second intermediate in the aqueous cleavage of the Si-N bond of Si(NH2)2(OH)-N(SiH3)2 (a cluster model of silicon nitride) by acid hydrolysis with H3O⁺, 3 further explicit waters, etchant at 1 mol/L, associative path; at this point: adduct; B3LYP-D4/C-PCM; distance between the central Si and the leaving N: 1.755 Å